Calculated properties

aqueous [Ni(C5H7NO4)(H2O)3], octahedral, triplet, ligand bound by 1 amine N and 2 carboxyl O; ligand, in any protonation state: L-glutamate by B3LYP-D4/C-PCM with no outer waters → highest harmonic wavenumber 3827 cm-1
[NbO(NH2OH)(OH)3(H2O)](aq), distorted octahedral, singlet, ligand bound by 1 O on N, protonated at amine N; ligand, in any protonation state: hydroxylamine by B3LYP-D4/C-PCM with no outer waters → highest harmonic wavenumber 3835 cm-1
[Hf(H3SiO4)(OH)4(H2O)]⁻ in aqueous solution, octahedral, singlet, ligand bound by 1 O, protonated at O ×3; ligand, in any protonation state: silicate by B3LYP-D4/C-PCM with no outer waters → highest harmonic wavenumber 3841 cm-1
[Co(C2O4)(H2O)4]+ in water, octahedral, singlet, ligand bound by 2 carboxyl O; ligand, in any protonation state: oxalate by B3LYP-D4/C-PCM with no outer waters → highest harmonic wavenumber 3774 cm-1
[Co(C6H4O2)2]2− in water, distorted tetrahedral, quartet, ligand bound by 4 phenolic O; ligand, in any protonation state: catecholate by B3LYP-D4/C-PCM with no outer waters → highest harmonic wavenumber 3182 cm-1
[Al(C2H5O7P2)(H2O)4](aq), octahedral, singlet, ligand bound by 2 phosphoryl O, protonated at alcohol O and phosphoryl O; ligand, in any protonation state: 1-hydroxyethane-1,1-diphosphonate by B3LYP-D4/C-PCM with no outer waters → highest harmonic wavenumber 3810 cm-1
[Ru(C5H5N)(H2O)5]3+ in water, octahedral, doublet, ligand bound by 1 ring N; ligand, in any protonation state: pyridine by B3LYP-D4/C-PCM with no outer waters → highest harmonic wavenumber 3789 cm-1
C3H8NO2(1+) (solvent: water), singlet, protonated at amine N and carboxyl O; ligand, in any protonation state: L-alaninate by B3LYP-D4/C-PCM with no outer waters → highest harmonic wavenumber 3688 cm-1
[Ru(H2PO4)2(H2O)4]+ in water, octahedral, doublet, ligand bound by 2 phosphoryl O, protonated at phosphoryl O ×4; ligand, in any protonation state: phosphate by B3LYP-D4/C-PCM with no outer waters → highest harmonic wavenumber 3786 cm-1
[Fe(CN)5(H2O)]3− in water, octahedral, singlet, ligand bound by 5 C; ligand, in any protonation state: cyanide by B3LYP-D4/C-PCM with no outer waters (remark: a species may have a lower form) → highest harmonic wavenumber 3834 cm-1
H2PO2 monoanion in an aqueous medium, singlet; ligand, in any protonation state: hypophosphite by B3LYP-D4/C-PCM with no outer waters → highest harmonic wavenumber 2377 cm-1
[RuF4(H2O)2]⁻ in aqueous solution, geometry: octahedral, multiplicity: 2 by B3LYP-D4/C-PCM with no outer waters → highest harmonic wavenumber 3783 cm-1